compound; symmetry; case; theory; energy relative to the unstrained cell [meV/atom]; mean in-plane stress, positive in tension [GPa]
RbPb₂PBr₂; P6̄m2; -1% (0001) biaxial strain; r2SCAN meta-GGA; 1.141; -0.530